MS-PBEl run on Ag2Te3 (010) surface [No. 71], 13.0 Å film (remark: doubtful) finished: WF = 3.8 eV
HSE12s run on LuFe2Si2 [I4/mmm], (100) surface, 5.8 Å film (remark: doubtful) finished: WF = 4.1 eV
rev-vdW-DF2 run on Cu7Zn2, film, in (10-10) orientation,, about 12 Å thick, with Ag for the outermost Cu finished: WF = 4.9 eV
r2SCAN+D3(BJ) run on In7GaSe8, neutral indium vacancy (V_In) (site 3 of 3) in a sheet, 32-atom cell (remark: doubtful) finished: WF = 5.9 eV
HSE06 run on Ti2WSi2, film, in (101) orientation,, about 11 Å thick (on the ordered crystal's own axes), with Nb for the outermost Ti finished: WF = 3.9 eV
BEEF-vdW run on MoMn2Ga (110) surface [No. 225], 6.2 Å film (remark: doubtful) finished: WF = 4.6 eV
r²SCAN run on Sc6S5 [C2/m], (110) surface, 15.5 Å film finished: WF = 2.9 eV
BLYP run on orthorhombic ruthenium diboride (110) surface, 4.9 Å film finished: WF = 4.8 eV
N12 run on Y2CoAl4Ge2 (101) surface [No. 139], 8.0 Å film finished: WF = 3.7 eV
vdW-DF2 run on TaMo6 (0001) surface [No. 166], 12.7 Å film finished: WF = 4.4 eV
HISS run on Cu7GaAl4 (001) surface [No. 2], 19.0 Å film finished: WF = 4.7 eV
vdW-DF run on CaRuAsF (100) surface [No. 129], 6.0 Å film finished: WF = 3.5 eV
PBEsol run on Ti6Pb2O (10-10) surface [No. 164], 10.3 Å film finished: WF = 4.1 eV
r²SCAN run on Zr2Sn [Pnma], (100) surface, 5.9 Å film finished: WF = 3.8 eV
PBEsol run on Pt3Ni (100) surface [No. 139], 7.7 Å film finished: WF = 5.6 eV
PBEsol run on Ti3CrRu4 (110) surface [No. 123], 8.6 Å film finished: WF = 4.7 eV
HSE06 run on LuPb2 (101) surface [No. 139], 10.9 Å film finished: WF = 3.7 eV
r2SCAN+SOC run on Hf3AuCu2Zn3 [P-62m], (10-10) surface, 6.0 Å film finished: WF = 3.9 eV
r2SCAN+SOC run on SrZnGa (11-20) surface [No. 194], 6.8 Å film finished: WF = 3.3 eV
BEEF-vdW run on LaRu2B2, film, in (010) orientation,, about 9 Å thick finished: WF = 4.2 eV
r²SCAN run on BaLaAl2Ge2 (11-20) surface [No. 164], 8.6 Å film finished: WF = 3.6 eV
r2SCAN+D3(BJ) run on Sc3Cu (010) surface [No. 71], 4.8 Å film finished: WF = 3.4 eV
LDA run on AuAgIn (110) surface [No. 107], 9.0 Å film finished: WF = 4.5 eV
HISS run on Ti5Ru3, (110) film, about 9 Å thick, with Ni for the outermost Ru finished: WF = 4.1 eV